DFT results

[r2SCAN+rVV10 with HSE06 band edges] film of Ni (111) on YOF (0001) (rhombohedral oxyfluoride structure): barrier height Φ_Bn = 3.08 eV
[r2SCAN with hybrid band edges] GaN/P₀.₇Ga₀.₃O₂.₂ interface (remark: a learned potential made the glass; this method failed a lab check: barrier for electrons): conduction-band offset ΔE_c (P₀.₇Ga₀.₃O₂.₂ relative to GaN) = 3.382 eV
[r2SCAN with hybrid band edges] InP/Hf₀.₆Ta₀.₄O₂.₂ interface (remark: a learned potential made the glass; this method failed its lab check): conduction-band offset ΔE_c (Hf₀.₆Ta₀.₄O₂.₂ relative to InP) = 2.285 eV, valence-band offset ΔE_v (hole barrier) = 2.296 eV
[r2SCAN+rVV10 with HSE06 band edges] Fm-3m LaSb(100) on P21/c HfO2(11-1) (remark: this method failed a lab check: a barrier's change between two metals on one substrate): barrier height Φ_Bn = 1.66 eV, barrier height Φ_Bp = 4.01 eV
[r2SCAN+rVV10 with HSE06 band edges] film of Cu₃Au (111) on Li₂CO₃ (001) (zabuyelite structure): barrier height Φ_Bn = 4.07 eV
[r2SCAN+rVV10 with HSE06 band edges] film of NiAl (110) on BN (0001) (layered boron nitride structure): barrier height Φ_Bn = 3.66 eV
[r2SCAN+rVV10 with HSE06 band edges] I4/mmm MoSi2(101) on P4/mmm Ca3BN3(110) (remark: this method failed a lab check: a barrier's change between two metals on one substrate): barrier height Φ_Bn = 0.43 eV, barrier height Φ_Bp = 0.86 eV
[r2SCAN with HSE06 band edges] Ir₂Si/Si (111) interface, with segregated Te (remark: this method failed its lab check): barrier height Φ_Bn = 0.49 eV, barrier height Φ_Bp = 0.63 eV
[r2SCAN+rVV10 with HSE06 band edges] Fm3̄m ScAs (100) on Pnma BaI₂ (100) (remark: this method failed a lab check: a barrier's change between two metals on one substrate): barrier height Φ_Bn = 1.63 eV, barrier height Φ_Bp = 2.27 eV
[r2SCAN+rVV10 with HSE06 band edges] Pm3̄m LaPd₃ (110) on Ia3̄d Y₃Al₅O₁₂ (110) (remark: this method failed a lab check: a barrier's change between two metals on one substrate): barrier height Φ_Bn = 2.09 eV, barrier height Φ_Bp = 4.15 eV
[r2SCAN with HSE06 band edges] NiAs₂/c-BN (001) interface (remark: this method failed its lab check): barrier height Φ_Bn = 2.93 eV, barrier height Φ_Bp = 2.85 eV
[r2SCAN+rVV10 with HSE06 band edges] P2₁/c Co₂Al₉ (101) on Fm3̄m Li₂O (111) (remark: this method failed a lab check: a barrier's change between two metals on one substrate): barrier height Φ_Bn = 3.06 eV, barrier height Φ_Bp = 3.61 eV
[r2SCAN+rVV10 with HSE06 band edges] Im3̄m Fe (100) on P4₂/mnm GeO₂ (100) (remark: this method failed a lab check: a barrier's change between two metals on one substrate): barrier height Φ_Bn = -0.14 eV, barrier height Φ_Bp = 3.89 eV
[r2SCAN+rVV10 with HSE06 band edges] Pm3̄m SmRh (110) on F4̄3m BeS (110) (remark: this method failed a lab check: a barrier's change between two metals on one substrate; 4f levels left out): barrier height Φ_Bn = 0.97 eV, barrier height Φ_Bp = 3.10 eV
[r2SCAN with hybrid band edges] MoS₂ monolayer/Al₀.₇Hf₀.₃O₁.₂N₀.₃ interface (remark: a learned potential made the glass; this method failed its lab check): conduction-band offset ΔE_c (Al₀.₇Hf₀.₃O₁.₂N₀.₃ relative to MoS₂) = 2.07 eV, valence-band offset ΔE_v (hole barrier) = 1.207 eV
[r2SCAN+rVV10 with HSE06 band edges] Ccce AuSn₄ (001) on P3̄m1 Sm₂O₂S (0001) (remark: this method failed a lab check: a barrier's change between two metals on one substrate; 4f levels left out): barrier height Φ_Bn = 0.86 eV, barrier height Φ_Bp = 3.07 eV
[r2SCAN with HSE06 band edges] ScPt₃/AlN (0001̄) interface (remark: this method failed its lab check): barrier height Φ_Bn = 2.47 eV, barrier height Φ_Bp = 3.14 eV
[r2SCAN with HSE06 band edges] La₄Rh₃/3C-SiC (001) interface (remark: this method failed its lab check): barrier height Φ_Bn = 0.65 eV, barrier height Φ_Bp = 1.58 eV
[r2SCAN+rVV10 with HSE06 band edges] Ir(001) on Ga2O3(100) (β-gallia structure): barrier height Φ_Bn = 0.80 eV [lab value: Ir on Ga2O3 (β): Schottky barrier for electrons 1.29 eV (n-type, e-beam evaporated contact, ideality factor 1.45, I-V)]
[r2SCAN+rVV10 with HSE06 band edges] film of Rh (111) on BaWO₄ (101) (scheelite structure): barrier height Φ_Bn = 2.37 eV
[r2SCAN+rVV10 with HSE06 band edges] P4/mmm FePt(001) on Amm2 BaTiO3(100) (remark: this method failed a lab check: a barrier's change between two metals on one substrate): barrier height Φ_Bn = 0.84 eV, barrier height Φ_Bp = 2.67 eV
[r2SCAN with hybrid band edges] amorphous B2O3 on Ge (remark: a learned potential made the glass; this method failed its lab check): conduction-band offset ΔE_c (B₂O₃ relative to Ge) = 5.147 eV, valence-band offset ΔE_v (hole barrier) = 4.619 eV
[r2SCAN+rVV10 with HSE06 band edges] Fm3̄m ZrC (100) on Fm3̄m LaP (100) (remark: this method failed a lab check: a barrier's change between two metals on one substrate): barrier height Φ_Bn = -0.22 eV, barrier height Φ_Bp = 0.30 eV
[r2SCAN with hybrid band edges] amorphous Er0.6Nb0.4O1.9 on GaN (remark: a learned potential made the glass; this method failed a lab check: barrier for electrons; 4f levels left out): conduction-band offset ΔE_c (Er₀.₆Nb₀.₄O₁.₉ relative to GaN) = 1.147 eV